Simulation summary

PBEsol on HSE06 geometries predicts that a Si_Hf-F_O pair in HfZrO₄ (Pc) (polar orthorhombic phase, Hf and Zr in alternate (001) planes, charge 0, spin 1/2, on the O site with 2 Hf and 1 Zr at a mean 2.11 Å, about C1 symmetry, nucleus: Hf with 7 O at 2.03 to 2.26 Å, 3.39 Å from the atom with the most spin) (remark: this charge is never the stable one; the isotropic part lacks core polarization) has an isotropic hyperfine coupling constant of ¹⁷⁷Hf of 18.0 MHz and a ¹⁷⁷Hf anisotropic hyperfine parameter b (A∥ = a + 2b) of 1.09 MHz.